We ran r2SCAN+rVV10 with HSE06 band edges on nitrogen on the tellurium site (N<sub>Te</sub>) in Ag<sub>2</sub>Al<sub>2</sub>TeSe<sub>3</sub> [C2, No. 5] and found that its acceptor ionization energy (0/−1) is 0.09 eV and its (0/−1) CTL below the CBM is 2.10 eV.
When cadmium on the silver site (Cd<sub>Ag</sub>) in Ag<sub>2</sub>PO<sub>3</sub>F [C2/c, No. 15] (site at 0 0 0, multiplicity 4, Wyckoff letter a) is calculated with r2SCAN with HSE06 band edges, the (+1/0) CTL above the VBM is 2.58 eV and the donor ionization energy (+1/0) is 0.09 eV.
We ran r2SCAN+rVV10 with HSE06 band edges on a selenium interstitial (Se<sub>i</sub>) in In<sub>3</sub>AsSe<sub>6</sub> [P-1, No. 2] and found that its (+2/0) CTL above the VBM is 0.30 eV and its (+2/0) CTL below the CBM is 1.11 eV.
When nitrogen on the carbon site (N<sub>C</sub>) in SiC [P6<sub>3</sub>mc, No. 186] (site at 0 0 0.3, multiplicity 2, Wyckoff letter a) is calculated with r2SCAN with HSE06 band edges (remark: further charges may be stable), the (+1/0) CTL above the VBM is 2.80 eV and the donor ionization energy (+1/0) is 0.07 eV. In experiments on SiC (4H, P63mc), the defect level below the conduction band is 40 meV (single crystal, for N, donor, hexagonal site, Nd 1.9e17 cm-3, photoconductivity onset). In experiments on SiC (phase not stated), the defect level below the conduction band is 0.07 eV (for N, donor, approximate value).